DFT results

Crystal; Symmetry; System; Method; Remark; Result
TaW₃S₇Se; Pm; chlorine at the sulfur position (Cl_S) (site 5 of 7), substituted fraction x = 1/28; r²SCAN+D3(BJ)-ATM; -; substitution energy -0.28 eV
Ta₃Nb₅N₈; P6̄m2; carbon at the nitrogen position (C_N) (site 1 of 4), dopant: C, 4.17%; BEEF-vdW; -; density of states within about 0.4 eV of the Fermi level 0.227 states/eV per atom
In₃BiTe₄; I4/mmm; neutral bismuth antisite on the indium site (Bi_In) (site 2 of 2), cell size N_atoms = 32; hybrid DFT (HSE06); -; density of states within about 0.4 eV of the Fermi level 0.401 states/eV per atom
Ti₄BiN₂S; P6̄m2; zirconium at the titanium position (Zr_Ti) (site 1 of 2), substituted fraction x = 1/16; DFT (r2SCAN); -; "lattice constant a 3.264 Å; lattice constant c 12.09 Å; mean distance from the doped site to its 3 nearest neighbours 2.248 Å; change in volume per atom 1.457 %"
iron monostannide; -; (101̄1)-oriented slab, around 8 angstroms thick, outermost tin swapped out for lead; hybrid DFT (HSE06); -; calculated band gap 0.00 eV
Pb₆Se₅Te; C2/m; (0 1 0) slab, d_slab = 13.1 Å; HISS; -; electron affinity 3.52 eV
Cs₂CaCl₂I₂; I4/mmm; sulfur at the chlorine position (S_Cl), substituted fraction x = 1/10; r²SCAN+D3(BJ)-ATM; -; "net spin moment of the cell 1 μB; largest spin moment on one atom 0.676 μB"
4Hb-tantalum diselenide; -; aluminum at the tantalum position (Al_Ta) (site 1 of 2), substituted fraction x = 1/12; r²SCAN+D3(BJ); -; "lattice constant a 3.488 Å; mean distance from the doped site to its 6 nearest neighbours 2.525 Å; change in volume per atom 0.833 %"
Al₄PAs₃; P4̄m2; -; hybrid DFT (HSE06); -; "calculated widest gap near the Fermi level 1.993 eV; calculated gap between filled and empty levels 1.993 eV"
Zr2TiGeO8; P2; -; RS-DDH; -; "calculated widest gap near the Fermi level 5.228 eV; calculated gap between filled and empty levels 5.228 eV"
Ti₂PtSi₂; P4/mbm; -; GAM; -; energy of formation -1.07 eV/atom
La3NPBi; P21/m; (010) surface, 4.3 Å film; DFT (r2SCAN); -; calculated band gap 0.59 eV
lithium zinc germanate; Pmn2₁; (0 1 0) slab, d_slab = 11.0 Å; DFT-PBEsol; -; electron affinity 2.93 eV
Ti₂Nb₂CN₃; P4mm; -; hybrid DFT (HSE06); -; density of states within about 0.4 eV of the Fermi level 0.352 states/eV per atom
Sr₂MgRhO₆; I4/m; -; DFT-PBEsol; not the ground state; "density of states within about 0.2 eV of the Fermi level 0.531 states/eV per atom; spin polarisation near the Fermi level 9.15 %; largest spin moment on one atom 0.913 μB"
NbRu₃Si₂; P4/mmm; neutral vacancy on the ruthenium sublattice (V_Ru) (14-fold site), cell size N_atoms = 24; DFT (LDA); -; density of states within about 0.4 eV of the Fermi level 0.540 states/eV per atom